Computed values

1. trigonal C3Ta2Zr (#164), pair: Ta Zr: PET-MAD scaled to r2SCAN, in a cluster expansion on structures that the potential relaxed and DFT didn't order–disorder T_c (MLIP cluster expansion, rescaled to DFT) 320 K, onset temperature of the fully disordered phase (DFT-scaled ML-potential cluster expansion) 330 K, fractional antisite occupancy at 1000 K from a cluster expansion fitted to a machine-learning interatomic potential and scaled to DFT 66.7 %, ordering energy from an MLIP-based cluster expansion, scaled to DFT 10 meV atom⁻¹